DFT results

Compound, Space group, Functional, Result
triclinic TaLaN3, "P1, #1", r2SCAN shifted to the HSE06 gap, "principal index of refraction at λ = 589 nm with vibration direction 39° from c 3.08; n (λ = 589 nm, E at 27° to b) 3.16; index of refraction at 51° to the a-axis for a wavelength of 589 nm 3.32"
tetragonal Sn3Rh4La2Ge, "P-4m2, #115", DFT (r2SCAN), spectral extent of optical hyperbolicity 0.00 eV; average interband ε₂ between 800 and 2500 nm 38